Calculated properties

the aqueous equilibrium [Pb(C2H7NO)(H2O)4]²⁺ ⇌ [Pb(C2H7NO)(OH)]⁺ + 3 H2O + H⁺, ligand, in any protonation state: ethanolamine / r²SCAN-D4/SMD//B3LYP-D4 with no outer waters and a literature proton hydration energy (remark: the same calculation in ωB97M-V/SMD missed its lab check; the method's mean absolute error on like measurements is 4.0 log units) / acid ionization constant (pK_a) at 25 °C: 6.4
shorted MIM capacitor with a wurtzite Al₀.₆₇Sc₀.₃₃N(0001) dielectric and Pt(111) electrodes, 8 cation planes thick, ordered alloy with zigzag chains of the rarer cation, fcc Pt strained to fit the film, abrupt single-domain model, with Hf in place of all the outermost cations at its top interface, polarized toward the top interface / PBEsol on r²SCAN+rVV10 geometries (remark: not checked against measurements) / top-contact Schottky barrier for electrons minus that of the stoichiometric contact: -1.13 eV
GaAs, H interstitial paired with Ga-site Sn, charge +1, spin 1/2, about C3v symmetry, nucleus: Ga with 4 As at 2.45 to 2.47 Å, 4.09 Å from the atom with the most spin, mean of 3 alike / r²SCAN on HSE06 geometries (remark: this charge is never the stable one) / spin density integrated over the atom's Voronoi cell: 0.018 electrons
non-crystalline Ga-Zn oxide of metal composition Ga:Zn = 1:1, Zn atom (bonded to 4 O; 3.82 Å from the defect) at an O vacancy with one H 2.2 Å away (charge -1; as H on metal; the missing O was bonded to 1 Ga and 3 Zn; the metals nearest to the vacant site are Zn at 1.5 Å, Zn at 1.9 Å, Zn at 2.1 Å, Ga at 2.3 Å and Ga at 3.4 Å) / r²SCAN (remark: not checked against measurements; a learned potential made the glass; the structure isn't a minimum in HSE06; metals trap two of the electrons; without the cell's charged background, about 0.2 eV higher per unit of positive charge; with the core hole its sign may differ) / initial-state zinc 1s core-electron binding energy minus its mean value in the film without defects: -0.40 eV / Zn 1s binding energy shift in the initial-state approximation, relative to the same atom without the defect: -0.29 eV
reaction Hf(MeCp)2* → Hf(cyclo[C(CH2)CHCHCHCH])(MeCp)* + H* on Si-terminated HfSi(210) (axes b < c < a) / rev-vdW-DF2 (remark: this method puts whole depositions too far uphill; an adsorbate's ring lies on the surface, and has nearly left its metal) / reaction energy with each species adsorbed separately: -0.23 eV
MoO₂Br₂* → MoO₂Br* + Br* on Mo(321) precovered with 12.6 NH/nm², lateral cell area: 1.11 nm² / harmonic transition-state theory on r²SCAN+rVV10//rev-vdW-DF2 (remark: the same calculation in rev-vdW-DF2 missed its lab check on clean surfaces' barriers; it may split as it lands; a ligand has nearly left the adsorbed molecule; may be too fast, as any rise to the separated fragments isn't counted) / base-10 logarithm of the forward reaction rate constant in s⁻¹ at 200 °C: 10.5 / base-10 logarithm of the forward reaction rate constant in s⁻¹ at 300 °C: 10.9 / base-10 logarithm of the forward reaction rate constant in s⁻¹ at 400 °C: 11.1
luzonite Ga3AlAs4 [P-43m], interstitial Cl, an ordered alloy, with the pure elements as reservoirs / HSE06 (remark: a lower state may be missing; not checked against measurements) / formation energy for EF in the middle of the band gap: 1.87 eV / preferred defect charge q with the electron chemical potential at mid-gap: 1 e / ΔEf(q = +1) with the Fermi energy at the VBM: 1.03 eV / ΔEf(q = -1) with the Fermi energy at the VBM: 3.03 eV
clean monoclinic HfO₂(1̄11) slab, Si atom (bonded to 3 H and Si) of intact adsorbed Si2H6, surface concentration Γ = 0.76 nm⁻² / r²SCAN+rVV10 (remark: at best metastable, as a reacted form is lower) / shortest Si–H bond length: 1.49 Å / distance from Si to its farthest bonded H neighbor: 1.52 Å / bond length d(Si-Si): 2.40 Å / height along the surface normal, measured from the adsorbate-free slab's topmost heavy atom: 2.0 Å
a shorted capacitor of polar (Pca21) Hf0.5Zr0.5O2 (001) between Ti-ended TiN(111) electrodes, 8 cation planes thick, ordered alloy, at -1% biaxial strain, rock-salt TiN strained to fit the film, abrupt single-domain model, polarization counted from cubic fluorite / LDA on r²SCAN+rVV10 geometries (remark: not checked against measurements) / out-of-plane electric field E_film (negative if opposed to the polarization P): 0.3 MV/cm
LiF(100) facet, ligand transfer F* + SiI(CH3)3 → I* + SiF(CH3)3, which hands I to a top Li atom (originally bonded to 5 F), A = 1.18 nm² per surface cell / r²SCAN+rVV10 / I-Li separation at the saddle point (bond formed in the reaction): 2.78 Å / Si-F separation at the saddle point (bond formed in the reaction): 1.89 Å / Si-I separation at the saddle point (bond broken in the reaction): 2.86 Å / F-Li separation at the saddle point (bond broken in the reaction): 2.43 Å / lower bound on ν‡, the imaginary frequency at the saddle point: 91 cm-1
clean β-Ga₂O₃(010), reaction GaCl3(en)* + 3 H* (on O) → Ga vacancy holding 3 H + GaCl3(en)(g) (en = ethylenediamine) at a top Ga atom (originally bonded to 3 O), A = 1.37 nm² per surface cell / ωB97M-V//r²SCAN+rVV10 (remark: not checked against measurements; a state may be metastable; the surface is metastable, as it has a lower form) / ΔE_des of the etch product: 4.09 eV
cristobalite-like GeSe₂ [I4̄2d, #122], P interstitial / r²SCAN+rVV10 with HSE06 band edges (remark: a lower state may be missing; the guest may have taken a host atom's site) / trap level Et − Ev (+1/-1): 1.02 eV / trap depth Ec − Et (+1/-1): 1.35 eV